Computed values

* an extra Ti atom in amorphous LaAlO3, Fermi level at mid-gap: r²SCAN (remark: not checked against measurements; a learned potential made the glass) most stable charge state 4 e
* isolated B adatom on the bare TiC(100) surface: r²SCAN+rVV10 nearest-neighbour distance to C at the preferred adsorption site 1.48 Å, adatom height at the lowest-energy site, relative to the outermost atom of the clean surface 0.94 Å, Bader charge at the most stable site 1.35 e, adatom spin moment magnitude (Hirshfeld) at the preferred adsorption site 0.00 μB
* h-BN (space group P63/mmc), Si on B's site next to a vacancy of B, at the measured lattice, charge 0, atom: Si with 3 N at 1.78 to 1.85 Å and 1 B at 2.00 Å, part of the defect: HSE06 ΔSCF on r²SCAN geometries (remark: such values missed their lab check; the frozen core may make Si's shifts 10 to 20% too large) ΔEB(Si 2p) relative to Si_B (q = +1) -1.86 eV
* bare Ag(111) substrate, ordered monolayer of the amine C10H6F17N (R-NH2 → RNH2*, R = 1H,1H,2H,2H-perfluorodecyl), 2.78 molecules per nm², 1 per cell: rev-vdW-DF2 (remark: not checked against measurements) reaction energy per molecule relative to the uncoated surface and gas-phase molecules (negative = favorable) -1.21 eV, monolayer formation energy per unit area from the uncoated surface and the gas (negative if favourable) -3.4 eV/nm², substrate workfunction (WF) before SAM deposition 4.77 eV
* amorphous In-Zn oxide (In:Zn = 1:5), Zn atom (neighbours O at 1.83, 1.86 and 1.95 Å; nearest metal Zn at 2.95 Å; 2.75 Å from the defect) at interstitial H (charge +1; as a hydroxyl; nearest metals Zn at 2.2 Å, Zn at 2.3 Å, Zn at 2.5 Å, Zn at 2.8 Å and Zn at 2.9 Å): HSE06 on r²SCAN geometries (remark: such values missed their lab check; a learned potential made the glass) C_Q (e²qQ/h) of ⁶⁷Zn 58.8 MHz, electric field gradient asymmetry parameter 0.42
* near-interface C_O plus H in an a-Al₂O₃/a-InGaZnO₄ stack, 1.2 Å into the amorphous InGaZnO4 from interface 1: r²SCAN (remark: one site in one model; one charge is only metastable; the glass itself may hold the carrier; the passivant doesn't stay bonded at the defect; includes a wider rearrangement of the stack; an unsure charge correction; its depth differs with its charge; the same calculation in HSE06 missed its lab check) +7/+6 trap level above the valence band edge of amorphous InGaZnO₄ 2.35 eV, +6/+5 trap level above the valence band edge of amorphous InGaZnO₄ -0.04 eV
* amorphous HfO₂ film with TaN(001) top and bottom electrodes and 4.8 × 10¹⁴ cm⁻² of extra oxygen, Ta atom (bonded to 1 O at 2.08 Å, 5 N at 2.23 to 2.39 Å and 1 Ta at 2.75 Å; 2.9 Å from the defect's centre; in the electrode's outer plane) at H on O's site (1.9 Å into the amorphous HfO2 from the electrode's outer plane) in a stack: PBEsol ΔSCF on r²SCAN geometries (remark: atoms' shifts narrowly missed their lab check; one small model of the interface; the stack has a lower, rebuilt form; includes a wider rearrangement of the stack; atoms move off their sites) EB^F(Ta 4f, solid) − EB^V(Ta 4f, TaF₅ gas) -11.50 eV, Ta 4f BE shift vs. the mean BE inside the defect-free electrode -0.11 eV, initial-state component of the Ta 4f binding-energy shift, referenced to the average peak position inside the electrode in the defect-free structure -0.18 eV, Ta 4f final-state shift vs. the mean peak position in the electrode interior in the absence of the defect 0.07 eV
* adsorbate-free Pt(111), N atom (in FN; bonded to F, and to Pt of the surface) of reacted NF3 (split into FN (on Pt) and 2 × F (on Pt)), coverage 0.94 per nm²: r²SCAN ΔSCF on r²SCAN+rVV10 geometries (remark: not checked against measurements; other products may be lower) N 1s BE shift from N with 3 bonded F neighbors in NF₃ vapor (WF of the adsorbate-free surface added) -10.24 eV, nitrogen 1s chemical shift (initial-state part, relative to nitrogen bonded to 3 F in NF₃ vapour, after adding the work function of the surface without adsorbates) -3.40 eV, final-state (FS) term of the N 1s CLS (ref. N bound to 3 F in NF₃ gas, adsorbate-free surface WF added) -6.84 eV